| compound | space group | system | method | remark | result | experiment |
|---|---|---|---|---|---|---|
| Ag₂Cr₂SnS₆ | C2/c, No. 15 | - | r2SCAN meta-GGA | - | directional harmonic mean hole mass ⟨1/mh*⟩⁻¹ 1.464 mₑ; maximum site-projected spin moment 3.019 μB; ΔE relative to the C2/m ordered structure (67% unlike pairs) -1.313 meV/atom | - |
| Mg₂Cd₂ZnTe₅ | Imm2, No. 44 | - | DFT (PBEsol) | - | directional harmonic mean hole mass ⟨1/mh*⟩⁻¹ 0.286 mₑ; Hill shear modulus 14.24 GPa; polycrystalline Young's modulus (Hill) 38.26 GPa; 50th-percentile optical transition energy 4.414 eV; isotropic Poisson ratio (VRH) 0.344 | - |
| monoclinic Y2O3 | C2/m | at 5 GPa | r2SCAN meta-GGA | doubtful | directional harmonic mean hole mass ⟨1/mh*⟩⁻¹ 1.420 mₑ | - |
| SrZrIrAl | F4̄3m, No. 216 | - | DFT (PBEsol) | - | directional harmonic mean hole mass ⟨1/mh*⟩⁻¹ 0.311 mₑ; Hill shear modulus 26.45 GPa; polycrystalline Young's modulus (Hill) 73.73 GPa; elastic constant C11 169.8 GPa; elastic constant C12 88.51 GPa | - |
| ordered Si₀.₅Ge₂.₅N₄ | Pm, No. 6 | sheared by +3.6% between the [001] and [010] axes | mBJ | doubtful | directional harmonic mean hole mass ⟨1/mh*⟩⁻¹ 4.648 mₑ | - |
| Cu₂Sb₂O₂SSe | P4mm, No. 99 | - | r²SCAN+D4 | - | directional harmonic mean hole mass ⟨1/mh*⟩⁻¹ 0.384 mₑ | - |
| Al₂SSe₂ | Cc, No. 9 | [001] axis strained uniaxially by +1% | DFT (PBEsol) | doubtful | directional harmonic mean hole mass ⟨1/mh*⟩⁻¹ 0.766 mₑ | - |
| C₈H₈OSe₂ | P1̄, No. 2 | - | rVV10 | - | directional harmonic mean hole mass ⟨1/mh*⟩⁻¹ 2.293 mₑ; Hill shear modulus 4.72 GPa; polycrystalline Young's modulus (Hill) 12.72 GPa; isotropic Poisson ratio (VRH) 0.349 | - |
| CH₇P₇O₄ | Pc, No. 7 | (100) biaxial strain, ε = -1% | r²SCAN+D3(BJ) | doubtful | directional harmonic mean hole mass ⟨1/mh*⟩⁻¹ 1.459 mₑ | - |
| CdSnSeTe | P6₃mc, No. 186 | - | r²SCAN+rVV10 | - | directional harmonic mean hole mass ⟨1/mh*⟩⁻¹ 0.299 mₑ | - |
| 2H-gallium(III) arsenide | - | (112̄0) biaxial strain, ε = -1.5% | MS2 | - | directional harmonic mean hole mass ⟨1/mh*⟩⁻¹ 0.151 mₑ | unstrained GaAs (F-43m): hole mass = 0.47 m_e (averaged mass) |
| Mg₂LuBiO₆ | R3, No. 146 | - | r2SCAN meta-GGA | doubtful | directional harmonic mean hole mass ⟨1/mh*⟩⁻¹ 3.120 mₑ | - |
| Cd₃Zn₂Te₄Se | Cm, No. 8 | external pressure of 3 GPa | SG4 | - | directional harmonic mean hole mass ⟨1/mh*⟩⁻¹ 0.167 mₑ | - |
| Pb₃ZrTi₂O₉ | Pm, No. 6 | uniaxial [001] strain of +2.4%, laterally clamped | mBJ | - | directional harmonic mean hole mass ⟨1/mh*⟩⁻¹ 0.674 mₑ | - |
| ZnTe | F-43m | - | PBEsol+D3(BJ) | - | directional harmonic mean hole mass ⟨1/mh*⟩⁻¹ 0.191 mₑ | hole mass = 0.6 m_e (zincblende) |
| Ru2As2TeSe | P-1 | on the lattice of Fe2As2TeSe | r2SCAN meta-GGA | doubtful | directional harmonic mean hole mass ⟨1/mh*⟩⁻¹ 0.495 mₑ | - |
| HfPtS₃Te | P3m1, No. 156 | - | MN15-L | - | directional harmonic mean hole mass ⟨1/mh*⟩⁻¹ 1.794 mₑ; 50th-percentile optical transition energy 3.283 eV | - |
| C₃H₉ClSi | P2₁/m, No. 11 | external pressure of 4 GPa | rVV10 | - | directional harmonic mean hole mass ⟨1/mh*⟩⁻¹ 1.412 mₑ | - |
| carbon dioxide | P4₂/mnm, No. 136 | external pressure of 8 GPa | HSE06+D3 | doubtful | directional harmonic mean hole mass ⟨1/mh*⟩⁻¹ 1.776 mₑ | - |
| K₃AlP₂ | C2/c, No. 15 | - | HSE06 hybrid DFT | doubtful | directional harmonic mean hole mass ⟨1/mh*⟩⁻¹ 1.830 mₑ | - |
| Na2Cd2AsP | P-4m2 | - | r2SCAN meta-GGA | doubtful: the gap is so narrow that the bands may be inverted | directional harmonic mean hole mass ⟨1/mh*⟩⁻¹ 0.070 mₑ | - |
| Mg₂Cd₈S₆TeSe₃ | Pm, No. 6 | - | DFT (PBEsol) | - | directional harmonic mean hole mass ⟨1/mh*⟩⁻¹ 0.432 mₑ | - |
| hafnium dioxide | Pca2₁, No. 29 | - | mBJ | - | directional harmonic mean hole mass ⟨1/mh*⟩⁻¹ 2.117 mₑ | - |
| MgScAlHfO₆ | R3, No. 146 | lattice fixed to that of MgAlGaHfO₆ | r2SCAN meta-GGA | doubtful | directional harmonic mean hole mass ⟨1/mh*⟩⁻¹ 1.252 mₑ | - |